Calculated properties

Q: What does SevenNet-l3i5 (machine-learned potential) give for CaPbTi2O5Te (Amm2)?
A: The lowest optical phonon at the zone centre (negative if imaginary) is 39.90 cm⁻¹.